crystal & space group & case & functional & remark & ρ0 [micro-ohm cm] \\
\hline
TiSi2 & Fddd, no. 70 & antisite mixing between the sublattices, LRO parameter 0.89, ordered = 1, random = 0, no phonons, orientation-averaged & r2SCAN + Kubo-Greenwood on PBEsol geometries & not checked against measurements & 97.7 \\